Relaxed structures from a DFT study of these cases:
- interstitial C in Nb2N (P-31m)
- a neutral N vacancy in Nb2N (P-31m); the lowest of the inequivalent N sites
- C trapped at a vacancy of N in Nb2N (P-31m); the lowest of the inequivalent N sites
- a neutral Nb vacancy in Nb2N (P-31m)
- C trapped at a vacancy of Nb in Nb2N (P-31m); C next to 5 Nb and 2 N
- C migration by the interstitial mechanism in Nb2N (P-31m); at rest C takes a site of N and pushes that atom out

They can include metastable forms, forms that only their symmetry keeps from distorting, and reference structures, such as a clean host or a free molecule. Many lattices were held, and may come from another functional. Learned potentials proposed many of the starting structures, and made any amorphous part.

A supercell (1 C, 35 N and 72 Nb atoms), relaxed in r2SCAN:
108
Lattice="-10.6757 0 -5.0044 -5.3379 9.2455 5.0044 5.3379 9.2455 -5.0044" pbc="T T T"
Nb -6.231 7.695 -8.77
Nb -3.536 9.23 -8.774
Nb -6.233 10.787 -8.771
N -5.34 6.159 -7.505
N -8.006 7.704 -7.506
C -2.669 10.785 -7.506
N -5.346 12.33 -7.506
Nb -7.114 6.168 -6.242
Nb -4.449 7.697 -6.241
Nb -7.126 9.245 -6.241
Nb -1.802 9.231 -6.237
Nb -4.449 10.811 -6.237
Nb -7.124 12.326 -6.247
N -8.006 4.624 -5.005
N -5.34 9.241 -5.002
N 0.003 9.243 -5.002
N 5.334 9.243 -5.005
N -8.009 13.866 -5.004
Nb -6.227 1.565 -3.77
Nb -8.92 3.067 -3.77
Nb -3.553 3.08 -3.761
Nb -11.568 4.627 -3.761
Nb -6.223 4.625 -3.766
Nb -0.882 4.623 -3.766
Nb -8.902 6.169 -3.766
Nb -3.559 6.171 -3.768
Nb 1.778 6.167 -3.765
Nb -11.571 7.699 -3.766
Nb -6.231 7.696 -3.765
Nb -0.89 7.698 -3.765
Nb -8.892 9.243 -3.765
Nb -3.554 9.245 -3.767
Nb 1.787 9.244 -3.765
Nb -11.569 10.789 -3.764
Nb -6.232 10.788 -3.765
Nb -0.894 10.788 -3.767
Nb -8.899 12.318 -3.766
Nb -3.56 12.321 -3.767
Nb 1.771 12.321 -3.768
Nb -11.559 13.864 -3.766
Nb -6.219 13.862 -3.769
Nb -0.885 13.868 -3.765
Nb -8.9 15.402 -3.76
Nb -3.562 15.414 -3.765
Nb -6.227 16.943 -3.766
N -2.665 1.54 -2.501
N -5.33 3.085 -2.501
N 0.001 3.081 -2.5
N -10.678 6.165 -2.501
N -5.335 6.165 -2.502
N 0.001 6.163 -2.501
N -8.007 7.702 -2.501
N -2.668 7.704 -2.502
N -13.345 10.785 -2.5
N -8.007 10.783 -2.501
N -2.669 10.785 -2.502
N 2.665 10.785 -2.502
N -10.676 12.324 -2.501
N -5.338 12.325 -2.502
N -0.001 12.326 -2.502
N -5.337 15.404 -2.502
N -0.002 15.408 -2.501
N -8.007 16.939 -2.502
N -2.67 16.949 -2.501
Nb -4.443 1.542 -1.236
Nb -7.095 3.068 -1.233
Nb -1.772 3.075 -1.234
Nb -9.791 4.625 -1.236
Nb -4.446 4.626 -1.242
Nb 0.885 4.623 -1.238
Nb -12.455 6.172 -1.235
Nb -7.112 6.169 -1.237
Nb -1.774 6.169 -1.236
Nb -9.783 7.697 -1.238
Nb -4.443 7.699 -1.237
Nb 0.893 7.7 -1.237
Nb -12.46 9.245 -1.236
Nb -7.122 9.243 -1.237
Nb -1.785 9.245 -1.238
Nb -9.782 10.788 -1.238
Nb -4.445 10.79 -1.238
Nb 0.89 10.792 -1.237
Nb -12.454 12.321 -1.235
Nb -7.115 12.318 -1.237
Nb -1.777 12.321 -1.238
Nb -9.795 13.863 -1.234
Nb -4.455 13.864 -1.237
Nb 0.881 13.868 -1.237
Nb -7.114 15.402 -1.242
Nb -1.778 15.412 -1.237
Nb -4.445 16.941 -1.237
N -8.008 4.625 0.002
N -2.669 4.623 0.001
N -10.674 9.242 -0.001
N -5.337 9.245 0.001
N -0.001 9.245 0.001
N -8.005 13.865 0.001
N -2.669 13.866 0.001
Nb -3.564 6.168 1.238
Nb -6.231 7.7 1.239
Nb -8.888 9.245 1.239
Nb -3.553 9.245 1.24
Nb -6.228 10.792 1.239
Nb -3.561 12.321 1.24
N -2.67 7.704 2.504
Nb -4.448 7.698 3.767
Nb -7.125 9.244 3.767
Nb -4.444 10.788 3.769

A supercell (1 C, 35 N and 72 Nb atoms), relaxed in r2SCAN:
108
Lattice="-10.6757 0 -5.0044 -5.3379 9.2455 5.0044 5.3379 9.2455 -5.0044" pbc="T T T"
Nb -6.235 7.69 -8.767
Nb -3.544 9.245 -8.767
Nb -6.234 10.797 -8.766
Nb -7.114 6.168 -6.245
Nb -4.444 7.697 -6.244
Nb -7.125 9.244 -6.244
Nb -1.785 9.245 -6.245
Nb -4.443 10.793 -6.243
Nb -7.114 12.321 -6.245
N -8.005 4.624 -5.006
N -2.669 4.622 -5.004
N -5.337 9.245 -5.009
N -0.002 9.245 -5.005
N -8.005 13.865 -5.006
Nb -6.228 1.548 -3.768
Nb -8.897 3.08 -3.765
Nb -3.563 3.078 -3.767
Nb -11.558 4.625 -3.768
Nb -6.221 4.625 -3.766
Nb -0.884 4.624 -3.767
Nb -8.896 6.17 -3.766
Nb -3.562 6.169 -3.767
Nb 1.773 6.167 -3.768
Nb -11.566 7.698 -3.767
Nb -6.229 7.7 -3.768
Nb -0.895 7.7 -3.766
Nb -8.889 9.245 -3.767
Nb -3.554 9.245 -3.768
Nb 1.782 9.245 -3.765
Nb -11.566 10.791 -3.767
Nb -6.23 10.79 -3.768
Nb -0.895 10.79 -3.766
Nb -8.896 12.319 -3.766
Nb -3.562 12.32 -3.767
Nb 1.773 12.322 -3.767
Nb -11.558 13.864 -3.768
Nb -6.221 13.864 -3.766
Nb -0.884 13.865 -3.766
Nb -8.897 15.41 -3.765
Nb -3.562 15.411 -3.766
Nb -6.228 16.941 -3.768
N -8.002 1.548 -2.499
N -2.673 1.547 -2.505
N -10.671 3.088 -2.499
N -5.338 3.084 -2.502
N -0.004 3.088 -2.505
N -10.672 6.164 -2.502
N -5.338 6.166 -2.502
N -0.003 6.164 -2.502
N -13.336 7.704 -2.505
N -8.004 7.705 -2.502
N -2.671 7.705 -2.502
N 2.661 7.704 -2.5
N -13.336 10.785 -2.505
N -8.004 10.784 -2.502
N -2.671 10.784 -2.502
N 2.661 10.785 -2.5
N -10.673 12.325 -2.502
N -5.338 12.324 -2.502
N -0.002 12.325 -2.502
N -10.671 15.401 -2.5
N -5.338 15.405 -2.502
N -0.004 15.401 -2.504
N -8.003 16.942 -2.5
N -2.672 16.942 -2.504
Nb -4.447 1.548 -1.236
Nb -7.112 3.078 -1.237
Nb -1.778 3.079 -1.239
Nb -9.791 4.624 -1.237
Nb -4.454 4.625 -1.238
Nb 0.883 4.625 -1.237
Nb -12.448 6.167 -1.236
Nb -7.113 6.169 -1.237
Nb -1.779 6.17 -1.238
Nb -9.78 7.7 -1.238
Nb -4.446 7.7 -1.237
Nb 0.891 7.698 -1.238
Nb -12.456 9.245 -1.239
Nb -7.121 9.245 -1.237
Nb -1.786 9.245 -1.237
Nb -9.78 10.79 -1.238
Nb -4.446 10.79 -1.237
Nb 0.891 10.791 -1.237
Nb -12.448 12.322 -1.237
Nb -7.113 12.32 -1.237
Nb -1.779 12.319 -1.238
Nb -9.791 13.865 -1.238
Nb -4.455 13.864 -1.238
Nb 0.883 13.864 -1.236
Nb -7.113 15.412 -1.238
Nb -1.778 15.41 -1.238
Nb -4.447 16.941 -1.236
N -8.006 4.622 0
N -2.67 4.624 0.002
N -10.672 9.245 0.001
N -5.337 9.245 0.004
N 0 9.245 0
N -2.67 13.865 0.001
Nb -3.561 6.168 1.241
Nb -6.231 7.697 1.24
Nb -8.89 9.245 1.241
Nb -3.55 9.244 1.239
Nb -6.232 10.793 1.239
Nb -3.561 12.321 1.241
Nb -4.44 7.691 3.763
Nb -7.132 9.245 3.762
Nb -4.441 10.797 3.762
C -5.337 9.244 5.005

A supercell (1 C, 36 N and 71 Nb atoms), relaxed in r2SCAN:
108
Lattice="-10.6757 0 -5.0044 -5.3379 9.2455 5.0044 5.3379 9.2455 -5.0044" pbc="T T T"
Nb -6.238 7.7 -8.775
Nb -3.568 9.203 -8.785
Nb -6.226 10.793 -8.76
N -5.345 6.167 -7.505
N -2.67 7.697 -7.498
N -7.999 10.787 -7.495
N -2.699 10.769 -7.53
Nb -7.107 9.241 -6.252
Nb -1.819 9.277 -6.28
Nb -4.412 10.79 -6.252
Nb -7.122 6.168 -6.248
Nb -4.456 7.695 -6.234
Nb -7.093 12.316 -6.222
N -8.005 4.611 -5.01
N -10.674 9.232 -4.989
N -5.337 9.242 -4.998
N -0.017 9.275 -5.03
C -0.051 12.303 -5.033
N -8.002 13.872 -4.995
N -2.69 13.903 -4.978
Nb -8.877 3.025 -3.773
Nb -3.506 3.056 -3.835
Nb -11.554 4.607 -3.76
Nb -6.185 4.599 -3.807
Nb -0.881 4.631 -3.766
Nb -8.888 6.142 -3.755
Nb -3.562 6.18 -3.78
Nb 1.766 6.178 -3.766
Nb -11.57 7.684 -3.763
Nb -6.229 7.695 -3.75
Nb -0.902 7.713 -3.777
Nb -8.886 9.234 -3.752
Nb -3.539 9.264 -3.77
Nb 1.779 9.255 -3.778
Nb -11.566 10.782 -3.758
Nb -6.23 10.784 -3.773
Nb -8.898 12.326 -3.76
Nb -3.542 12.336 -3.807
Nb -0.911 13.831 -3.783
Nb -11.572 13.87 -3.755
Nb -6.214 13.873 -3.766
Nb -8.902 15.412 -3.755
Nb -3.572 15.446 -3.753
Nb -6.235 16.949 -3.773
Nb -6.248 1.545 -3.713
Nb -0.836 10.814 -3.729
Nb 1.771 12.353 -3.709
N -5.279 3.098 -2.677
N -10.655 3.084 -2.491
N -0.003 3.087 -2.494
N -10.673 6.148 -2.499
N -5.342 6.143 -2.497
N -0.01 6.174 -2.499
N -8.001 7.687 -2.489
N -2.671 7.704 -2.505
N 2.659 7.709 -2.506
N -8.01 10.786 -2.499
N -2.654 10.791 -2.501
N -10.675 12.328 -2.507
N -5.311 12.331 -2.529
N -5.336 15.422 -2.495
N -0.021 15.397 -2.51
N -0.001 12.338 -2.382
Nb -4.51 1.597 -1.309
Nb -4.483 4.535 -1.271
Nb -4.444 10.787 -1.258
Nb -12.456 12.323 -1.255
Nb -7.099 12.329 -1.264
Nb -1.783 3.075 -1.237
Nb -9.755 4.611 -1.223
Nb 0.878 4.625 -1.232
Nb -7.126 6.135 -1.226
Nb -12.448 6.166 -1.236
Nb -1.793 6.16 -1.237
Nb -9.785 7.694 -1.239
Nb -4.45 7.683 -1.243
Nb 0.891 7.699 -1.236
Nb -12.471 9.246 -1.231
Nb -7.12 9.24 -1.235
Nb -1.788 9.231 -1.224
Nb -9.787 10.797 -1.231
Nb 0.914 10.78 -1.201
Nb -1.786 12.308 -1.201
Nb -9.782 13.869 -1.248
Nb -4.446 13.87 -1.245
Nb 0.883 13.891 -1.21
Nb -7.103 15.421 -1.237
Nb -1.782 15.427 -1.225
Nb -4.451 16.971 -1.235
N -2.678 4.613 0.008
N -5.331 9.246 -0.011
N -10.687 9.252 -0.004
N -7.985 13.878 -0.021
N -2.679 13.875 0.011
Nb -3.573 6.167 1.234
Nb -6.232 7.703 1.245
Nb -8.891 9.246 1.22
Nb -3.553 9.247 1.228
Nb -6.211 10.786 1.243
Nb -3.568 12.325 1.246
N -8.011 7.719 2.511
N -2.67 7.704 2.499
N -7.993 10.779 2.486
N -2.676 10.783 2.498
Nb -4.453 7.705 3.746
Nb -7.132 9.252 3.763
Nb -4.448 10.788 3.773
N -5.346 9.239 4.997

A supercell (1 C, 36 N and 71 Nb atoms), relaxed in r2SCAN:
108
Lattice="-10.6757 0 -5.0044 -5.3379 9.2455 5.0044 5.3379 9.2455 -5.0044" pbc="T T T"
Nb -3.539 9.173 -8.85
Nb -6.24 7.702 -8.772
Nb -6.247 10.792 -8.787
N -5.341 6.17 -7.5
N -5.336 12.324 -7.505
Nb -1.836 9.309 -6.311
Nb -4.361 10.815 -6.276
Nb -7.111 12.319 -6.251
Nb -7.112 6.176 -6.239
Nb -4.447 7.71 -6.242
Nb -7.107 9.257 -6.244
N -7.994 4.621 -5.012
N -10.665 9.237 -4.988
N -5.324 9.246 -4.993
N -0.029 9.294 -5.032
N -2.663 10.765 -4.994
N -8.011 13.862 -5.013
N -2.687 13.883 -4.992
Nb -8.918 3.037 -3.804
Nb -3.505 3.071 -3.783
Nb -6.19 4.579 -3.775
Nb -0.879 4.632 -3.772
Nb -8.884 6.149 -3.757
Nb -3.565 6.17 -3.76
Nb 1.772 6.185 -3.768
Nb -11.566 7.691 -3.754
Nb -6.214 7.688 -3.755
Nb -0.898 7.716 -3.781
Nb -8.876 9.239 -3.762
Nb 1.768 9.265 -3.777
Nb -11.562 10.785 -3.759
Nb -6.226 10.794 -3.774
Nb -8.899 12.322 -3.775
Nb -3.521 12.313 -3.793
Nb 1.751 12.318 -3.772
Nb -11.56 13.875 -3.755
Nb -6.217 13.865 -3.764
Nb -0.909 13.856 -3.812
Nb -8.901 15.387 -3.756
Nb -6.22 16.944 -3.786
Nb -6.214 1.579 -3.722
Nb -11.568 4.627 -3.747
Nb -3.557 9.26 -3.714
Nb -0.94 10.776 -3.721
Nb -3.58 15.428 -3.749
C -8.036 1.534 -2.65
N -5.288 3.106 -2.538
N 0.001 3.09 -2.501
N -5.348 6.145 -2.488
N -10.668 6.154 -2.493
N 0.001 6.176 -2.507
N -13.344 7.707 -2.499
N -7.992 7.693 -2.5
N -2.677 7.699 -2.493
N 2.664 7.721 -2.503
N -8.004 10.786 -2.504
N 2.665 10.789 -2.506
N -10.67 12.331 -2.506
N -5.308 12.338 -2.516
N -0.012 12.312 -2.501
N -5.346 15.416 -2.493
N -0.019 15.386 -2.526
N -8.004 16.935 -2.519
N -2.682 16.953 -2.495
N -2.675 10.795 -2.388
Nb -4.454 1.586 -1.285
Nb -12.452 12.327 -1.254
Nb -7.11 12.331 -1.261
Nb 0.884 13.863 -1.258
Nb -1.763 3.083 -1.227
Nb -9.764 4.62 -1.225
Nb -4.472 4.591 -1.246
Nb 0.889 4.63 -1.244
Nb -7.122 6.129 -1.224
Nb -12.453 6.168 -1.233
Nb -1.781 6.154 -1.25
Nb -9.776 7.695 -1.243
Nb -4.448 7.674 -1.213
Nb 0.895 7.7 -1.238
Nb -7.119 9.24 -1.237
Nb -1.779 9.221 -1.204
Nb -12.463 9.252 -1.229
Nb -9.777 10.798 -1.232
Nb -4.461 10.801 -1.21
Nb 0.906 10.782 -1.223
Nb -1.76 12.327 -1.198
Nb -9.789 13.868 -1.231
Nb -4.459 13.879 -1.228
Nb -7.113 15.419 -1.247
Nb -1.782 15.41 -1.243
Nb -4.471 16.971 -1.237
N -2.669 4.622 0.002
N -5.341 9.241 0.008
N -10.672 9.253 -0.008
N -7.993 13.873 -0.013
N -2.67 13.881 0.011
Nb -3.558 6.162 1.233
Nb -6.237 7.69 1.239
Nb -8.884 9.246 1.228
Nb -3.558 9.247 1.247
Nb -6.222 10.791 1.25
Nb -3.557 12.335 1.25
N -7.996 10.783 2.509
N -2.668 10.787 2.499
Nb -4.459 7.692 3.742
Nb -7.137 9.239 3.765
Nb -4.451 10.783 3.755
N -5.357 9.235 4.984
